AcKTe2 [Fd-3m, #227] by r2SCAN+rVV10 → mean atomic volume 41 Å^3/atom
Al4Ru3Fe [Im-3m, #229] by DFT-r2SCAN → formation energy per atom -0.6 eV atom⁻¹
WLaB4(131) slab [Cmmm, #65] by r2SCAN+rVV10 → surface energy σ 2.4 J m-2
Pb26CsSe26F [Fm-3m, #225] by DFT-r2SCAN → mean atomic volume 30 Å^3/atom
Sr3Ga2O6 [I4/mmm] by r2SCAN+rVV10 → magnetization M 0.0 μ_B/atom
Zr4N5 [C2/m, #12] by DFT-r2SCAN → formation energy per atom -1.7 eV atom⁻¹
Sc4Se5S [F222, #22], copper interstitial by r2SCAN+rVV10 → volume occupied by a single inserted Cu atom 0.5 Å^3, change in total cell magnetisation on addition of one copper atom 0.00 Bohr magnetons
NH4KC2O4·H2O [P-1] by DFT-HSE06 → calculated VBM–CBM gap 5.2 eV
AlGa4N5 [I-4m2, #119] by r2SCAN+rVV10 → formation energy per atom -0.9 eV atom⁻¹
trihafnium tetranitride [I-43m, #217] by DFT-r2SCAN → magnetization M 0.0 μ_B/atom
BeZn3PoTe3 [R3m, #160], hydrogen interstitial by r2SCAN+rVV10, against HSE06's band edges → donor transition level below the conduction band minimum 1.66 eV, EA − EV 0.15 eV, deepest defect energy level (above the VBM or below the CBM, whichever is closer) 0.15 eV, formation energy of H_i⁺ at the VBM 1.57 eV
IrSbS [Pmn21] by r2SCAN+rVV10 → G 85 GPa, Young's modulus E 214 GPa
Mg2InSbTe2 [Cmc21] by DFT-HSE06 → magnetization M 0.0 μ_B/atom
VLa3O7 [Pnma, #62] by DFT-r2SCAN → G 46 GPa, Young's modulus E 119 GPa
AgGe(NH3)I3 [Cc] by DFT-HSE06 → calculated VBM–CBM gap 2.1 eV
CoHfAs [Pnma, #62] by DFT-r2SCAN → compression modulus 194 GPa
Ir4BeB2P [I4/mcm] by DFT-PBEsol → magnetization M 0.0 μ_B/atom
Li3Mg5Ti14Si2O32 [P1] by r2SCAN+U → compression modulus 142 GPa
KSb4I12Br7Cl24 [P1, #1] by rev-vdW-DF2 → formation energy per atom -0.5 eV atom⁻¹
ZnMgSiO4 [P4122, #91], gold interstitial by the study of a defect (r2SCAN, against HSE06's band edges) → defect formation enthalpy at mid-gap EF under the growth conditions most favourable to the defect 5.80 eV, interstitial incorporation energy of gold from its elemental phase, with the Fermi level at the centre of the band gap 5.80 eV
KAgSe [P63/mmc] by DFT-r2SCAN → formation energy per atom -0.8 eV atom⁻¹
MoSn2La12BaO24 [P-1, #2] by DFT-r2SCAN → G 37 GPa, Young's modulus E 101 GPa
MgAgTlNaSbSe4 [R3m, #160] by r2SCAN+rVV10 → magnetization M 0.0 μ_B/atom
SnAl2MgP4 [I-4, #82] by the study of doping limits (r2SCAN, against HSE06's band edges) → p-type Fermi-level pinning energy above the valence-band maximum 1.09 eV, n-type doping limit below the CBM 0.45 eV, lower of the n-type and p-type doping limits 0.45 eV